IrAl (space group Pm-3m), Ti migration by the vacancy mechanism, on Ir's site, paired with a vacancy of Ir | RPBE on r²SCAN geometries (remark: not checked against measurements) | solute–vacancy binding enthalpy at 0 K (positive when the pair is bound) 0.01 eV
RuTi (space group Pm-3m, #221), Ca diffusing by the vacancy mechanism, substitutional on the Ti site, paired with V_Ti | r²SCAN (remark: not checked against measurements; may not be converged with the cell's size) | solute–vacancy binding enthalpy at 0 K (positive when the pair is bound) 0.03 eV
Ru2Al3 (space group I4/mmm, #139), Pt diffusing by the vacancy mechanism, Pt substituting for Al together with an Al vacancy as the initial state, whose lowest-energy solute-vacancy complex places Pt on an Ru site | r²SCAN (remark: not checked against measurements; the host rearranges differently round the pair and the lone vacancy) | solute–vacancy binding enthalpy at 0 K (positive when the pair is bound) 0.82 eV
NbN (space group P-6m2), Ni migration by the vacancy mechanism, on N's site, paired with a vacancy of N | RPBE on r²SCAN geometries (remark: not checked against measurements) | solute–vacancy binding enthalpy at 0 K (positive when the pair is bound) 0.75 eV